DFT results

[r2SCAN meta-GGA] PdHfO4 (Imma): volumetric mass density = 8.49 g/cm³, formation energy ΔEcp relative to the most competing phases = 63 meV atom⁻¹, atomization energy per atom = 5.70 eV atom⁻¹
[r2SCAN+D4] monoclinic BiAsO₃(010) surface (P2₁/c): ionisation energy = 5.7 eV
[r2SCAN meta-GGA] orthorhombic MoCrNi₂O₈ (Amm2): shear modulus G = 51 GPa, modulus of elasticity = 126 GPa
[r2SCAN with spin-orbit coupling] SbTeSe (C2/m): energy gap at the r²SCAN level with spin–orbit interaction = 0.04 eV